Simulation summary

Crystal, Case, Theory, Remark, Result
wet-etch step in which aqueous HF₂⁻ breaks the Ge-H bond of SiGe (modeled as the cluster Ge(SiH₃)(OH)₂-H), "associative pathway, 3 additional explicit waters, etchant concentration 1 mol/L", PBE0-D3(BJ)/SMD//B3LYP-D4, this method missed its lab check, "relative Gibbs energy of the pre-reactive complex (25 °C, separated reactants as zero) 16.5 kJ mol⁻¹; activation free energy ΔG‡ from the isolated reactants to TS1 at 25 °C (H transfer with formation of the Ge-F bond) 49.9 kJ mol⁻¹; ΔG(INT) vs. separated reactants (adduct, 25 °C) 40.5 kJ mol⁻¹; ΔG(TS2, Ge–H cleavage + H transfer) vs. separated reactants at 25 °C 104.9 kJ mol⁻¹; ΔG(separated reactants → product complex) at 25 °C -5.1 kJ mol⁻¹"
"SiF₃-OB(OH)₂ + H₃PO₄ reaction in water (Si–O cleavage, borosilicate glass cluster model)", "associative pathway, 3 additional explicit waters, etchant concentration 1 mol/L", LC-ωPBE-D3(BJ)/SMD//B3LYP-D4, this method missed its lab check, "relative Gibbs energy of the pre-reactive complex (25 °C, separated reactants as zero) 30.3 kJ mol⁻¹; Gibbs energy change from the separated reactants to the first intermediate (adduct) at 25 °C 9.2 kJ mol⁻¹; free energy of the second transition state (Si–O bond formation and hydrogen transfer) with respect to the isolated reactants at 25 °C 24.4 kJ mol⁻¹; G_rel of intermediate 2 (adduct, 25 °C, reference: reactants at infinite separation) 4.8 kJ mol⁻¹; Gibbs free energy of the third intermediate (adduct) relative to the separated reactants at 25 °C 12.3 kJ mol⁻¹; free energy ΔG of the fourth reaction intermediate referenced to infinitely separated reactants (adduct, 25 °C) 24.0 kJ mol⁻¹"
breaking of the Si–O bond by aqueous HF plus H₃O⁺ in a Si(NH₂)₃-OSiH₃ cluster representing silicon oxynitride, "explicit solvation by 3 extra waters, 1 molar etchant in preassociated form, associative channel", r2SCAN-D4/SMD//B3LYP-D4, this method missed its lab check, "relative Gibbs energy of the pre-reactive complex (25 °C, separated reactants as zero) -34.8 kJ mol⁻¹; Gibbs free energy of the first transition state (Si-F bond formation and 2 H transfers) relative to the separated reactants at 25 °C -22.1 kJ mol⁻¹; Gibbs energy change from the separated reactants to the first intermediate (adduct) at 25 °C -67.7 kJ mol⁻¹; G_rel of intermediate 2 (adduct, 25 °C, reference: reactants at infinite separation) -111.3 kJ mol⁻¹; G(TS3, Si-O forming) − G(separated reactants) at 25 °C -76.3 kJ mol⁻¹; Gibbs free energy of the third intermediate (adduct) relative to the separated reactants at 25 °C -108.0 kJ mol⁻¹"
oxidation by aqueous peracetic acid (PAA) of the Si-H bond in silicon modeled as a Si(SiH₃)₂F-H cluster, "3 extra explicit H2O, [etchant] = 1 M, multistep oxidation pathway", r2SCAN-D4/SMD//B3LYP-D4, this method missed its lab check, "relative Gibbs energy of the pre-reactive complex (25 °C, separated reactants as zero) 24.9 kJ mol⁻¹; Gibbs free energy of the first transition state (Si-O bond formation and 2 H transfers) relative to the separated reactants at 25 °C 31.0 kJ mol⁻¹; ΔG(INT) vs. separated reactants (adduct, 25 °C) 33.4 kJ mol⁻¹; second transition-state free energy at 25 °C for oxygen–hydrogen bond formation with hydrogen transfer and cleavage of the Si–H and O–O bonds, referenced to infinitely separated reactants 40.8 kJ mol⁻¹; ΔG(separated reactants → product complex) at 25 °C -415.8 kJ mol⁻¹"
reaction of the In₂O₃ model cluster In(OH)₂(H₂O)-OIn(OH)₂(H₂O) with two molecules of HF in water that breaks the In–O bond, "reactants plus 3 explicit H2O, preformed etchant complex conc. 1 M, incoming group attaches to the metal first", LC-ωPBE-D3(BJ)/SMD//B3LYP-D4, "this method missed its lab check; includes the metal's uptake of water; the metal may hold too few waters; forms with a further bridge, which can be much lower, were left out", "relative Gibbs energy of the pre-reactive complex (25 °C, separated reactants as zero) -77.3 kJ mol⁻¹; activation free energy ΔG‡ from the isolated reactants to TS1 at 25 °C (H transfer with formation of the In-F bond) -57.3 kJ mol⁻¹; Gibbs free energy of the intermediate (bond intact, new non-water ligand on the metal) relative to the separated reactants at 25 °C -104.6 kJ mol⁻¹; free energy of the second transition state (In–O bond breaking) relative to the isolated reactants at 25 °C -66.7 kJ mol⁻¹; ΔG(separated reactants → product complex) at 25 °C -84.3 kJ mol⁻¹"
"Si nitride Si-N scission by H₃PO₄ (Si(NH₂)₂F-NH₂ cluster, aqueous phase)", "associative pathway, 3 additional explicit waters, etchant concentration 1 mol/L", PBE0-D3(BJ)/SMD//B3LYP-D4, this method missed its lab check, "relative Gibbs energy of the pre-reactive complex (25 °C, separated reactants as zero) -6.3 kJ mol⁻¹; first transition-state free energy referenced to the reactants at infinite separation (silicon–oxygen bond formation, 25 °C) 4.8 kJ mol⁻¹; Gibbs energy change from the separated reactants to the first intermediate (adduct) at 25 °C -40.3 kJ mol⁻¹; ΔG‡(TS2, H transfer) measured from the separated reactants at 25 °C -38.2 kJ mol⁻¹; G_rel of intermediate 2 (adduct, 25 °C, reference: reactants at infinite separation) -74.9 kJ mol⁻¹; G(TS3, Si-O forming) − G(separated reactants) at 25 °C -34.9 kJ mol⁻¹"
"aqueous Si(OH)₂O(SiH₂O)₂ + H₃PO₄ ring-opening reaction (Si–O scission at Si(OH)₂-O, cluster model of strained SiO₂)", "associative pathway, 3 additional explicit waters, etchant concentration 1 mol/L", ωB97M-V/C-PCM//B3LYP-D4, this method missed its lab check, "relative Gibbs energy of the pre-reactive complex (25 °C, separated reactants as zero) 16.0 kJ mol⁻¹; first transition-state free energy referenced to the reactants at infinite separation (silicon–oxygen bond formation, 25 °C) 68.8 kJ mol⁻¹; Gibbs energy change from the separated reactants to the first intermediate (adduct) at 25 °C 49.2 kJ mol⁻¹; ΔG‡(TS2, H transfer) measured from the separated reactants at 25 °C 57.3 kJ mol⁻¹; G_rel of intermediate 2 (adduct, 25 °C, reference: reactants at infinite separation) 46.6 kJ mol⁻¹; ΔG‡(TS3) relative to separated reactants (Si–O scission + 2 H transfers, 25 °C) 81.7 kJ mol⁻¹"
"Si(CH₂SiH₃)(OH)₂–NHSiH₃ + H2O (aqueous Si–N cleavage assisted by H₃PO₄, SiCN cluster model)", "associative pathway, 3 additional explicit waters, etchant concentration 1 mol/L", r2SCAN-D4/SMD//B3LYP-D4, this method missed its lab check, "relative Gibbs energy of the pre-reactive complex (25 °C, separated reactants as zero) 17.2 kJ mol⁻¹; first transition-state free energy referenced to the reactants at infinite separation (silicon–oxygen bond formation, 25 °C) 38.7 kJ mol⁻¹; Gibbs energy change from the separated reactants to the first intermediate (adduct) at 25 °C 25.4 kJ mol⁻¹; G_rel of intermediate 2 (adduct, 25 °C, reference: reactants at infinite separation) 16.4 kJ mol⁻¹; Gibbs free energy change from the isolated reactants to transition state 3 (silicon–nitrogen bond scission) at 25 °C 20.4 kJ mol⁻¹; ΔG(separated reactants → product complex) at 25 °C -41.5 kJ mol⁻¹"
reaction of the SiGe model cluster Ge(SiH₃)(OH)₂-SiH₃ with two molecules of HF in water that breaks the Ge–Si bond, "with 3 extra waters treated explicitly, 1 mol L⁻¹ preassembled etchant, direct pathway involving no adduct", ωB97M-V/SMD//B3LYP-D4, this method missed its lab check, "relative Gibbs energy of the pre-reactive complex (25 °C, separated reactants as zero) 20.8 kJ mol⁻¹; Gibbs free energy change from the isolated reactants to the first transition state, where the germanium–fluorine bond forms and the germanium–silicon bond breaks, at 25 °C 151.7 kJ mol⁻¹; relative free energy of the post-cleavage intermediate carrying a new group on its center (25 °C, sum of isolated reactants set to zero) 146.9 kJ mol⁻¹; ΔG(separated reactants → product complex) at 25 °C -16.4 kJ mol⁻¹"
the aqueous cleavage of the Si-O bond of Si(OH)3-OH by HF2⁻, "1 further explicit water, etchant at 1 mol/L, associative path", ωB97M-V/C-PCM//B3LYP-D4, "this method missed its lab check; with so few waters the separated reactants lie too high, so the etchant seems too reactive", "relative Gibbs energy of the pre-reactive complex (25 °C, separated reactants as zero) 4.9 kJ mol⁻¹; first transition-state free energy referenced to the reactants at infinite separation (silicon–fluorine bond formation, 25 °C) 37.6 kJ mol⁻¹; ΔG(INT) vs. separated reactants (adduct, 25 °C) 22.9 kJ mol⁻¹; Gibbs energy of the Si–O cleavage/H-transfer transition state TS2 at 25 °C relative to the reactants at infinite separation 29.1 kJ mol⁻¹; ΔG(separated reactants → product complex) at 25 °C -3.5 kJ mol⁻¹"
the aqueous cleavage of the Si-N bond of Si(NH2)2(OH)-NHSiH3 (a cluster model of silicon nitride) by water (helped by H2SO4), "3 further explicit waters, etchant at 1 mol/L, its parts already together, associative path", PBE0-D3(BJ)/SMD//B3LYP-D4, this method missed its lab check, "relative Gibbs energy of the pre-reactive complex (25 °C, separated reactants as zero) -36.1 kJ mol⁻¹; first transition-state free energy referenced to the reactants at infinite separation (silicon–oxygen bond formation, 25 °C) -21.3 kJ mol⁻¹; Gibbs energy change from the separated reactants to the first intermediate (adduct) at 25 °C -56.4 kJ mol⁻¹; G_rel of intermediate 2 (adduct, 25 °C, reference: reactants at infinite separation) -82.1 kJ mol⁻¹; Gibbs energy ΔG of transition state 3 (hydrogen transfer step) with respect to infinitely separated reactants at 25 °C -64.4 kJ mol⁻¹; Gibbs free energy of the third intermediate (adduct) relative to the separated reactants at 25 °C -70.7 kJ mol⁻¹"
the aqueous cleavage of the Si-N bond of Si(NHSiH3)3-NH2 (a cluster model of silicon nitride) by HF, "3 further explicit waters, etchant at 1 mol/L, associative path", ωB97M-V/C-PCM//B3LYP-D4, this method missed its lab check, "relative Gibbs energy of the pre-reactive complex (25 °C, separated reactants as zero) 9.1 kJ mol⁻¹; first transition-state free energy referenced to the reactants at infinite separation (silicon–fluorine bond formation, 25 °C) 24.3 kJ mol⁻¹; ΔG(INT) vs. separated reactants (adduct, 25 °C) -37.8 kJ mol⁻¹; free energy of the second transition state (Si–N bond breaking) relative to the isolated reactants at 25 °C -18.8 kJ mol⁻¹; ΔG(separated reactants → product complex) at 25 °C -46.3 kJ mol⁻¹"